Formula & Symmetry & Case & Theory & Result \\
\hline
BaLaCuCoO5 & P4mm & - & r2SCAN+U & 3d orbital population per Cu atom (occupied states) 9.2; Cu 3d-band center vs. VBM (occupied states) -3.64 eV; 3d orbital population per Co atom (occupied states) 6.9; Co 3d-band center vs. VBM (occupied states) -4.41 eV; 2p orbital population per O atom (occupied states) 5.1; O 2p-band center vs. VBM (occupied states) -2.30 eV \\
AlAgTeS & I2$_{1}$2$_{1}$2$_{1}$ & - & r2SCAN+rVV10 shifted to the HSE06 gap & refractive index n (λ → ∞) 2.54; ion-clamped dielectric constant 6.43; refractive index n (λ = 589 nm) 2.74; birefringence in the long-wavelength limit 0.063; Δn(589 nm) 0.049; direct-transition absorption onset at α = 1 × 10⁴ cm⁻¹ 2.38 eV \\
SnLaSi & Cmcm & - & r2SCAN & formation enthalpy -0.65 eV/atom \\
AgYTe$_{2}$O$_{8}$ & I$\bar{4}$ & - & r2SCAN & nearest-neighbour Te–O distance 1.83 Å; nearest-neighbour Y–O distance 2.36 Å; nearest-neighbour Ag–O distance 2.47 Å \\
Sn$_{2}$Mg$_{4}$Ca & P4$_{2}$/mnm & - & r2SCAN & optical dielectric constant (real part, 633 nm) 5.2; imaginary part of the dielectric function at 633 nm 27 \\
Zn$_{11}$CuNb & C2/m & - & r2SCAN & Im ε$_{inter}$ at ħω = 3 eV 29; Im ε$_{inter}$ at ħω = 5 eV 6.1 \\
GaCoIr$_{2}$ & P4/mmm & Mössbauer signal from 193Ir nuclei & r2SCAN & Ir isomer shift δ (vs. Ir metal) -0.72 mm/s \\
Ba6BiP2I3 & C2/m & - & r2SCAN+rVV10 & 3p orbital population per P atom (occupied states) 5.0; P 3p-band center vs. VBM (occupied states) -0.97 eV; 5p orbital population per I atom (occupied states) 5.7; I 5p-band center vs. VBM (occupied states) -4.07 eV \\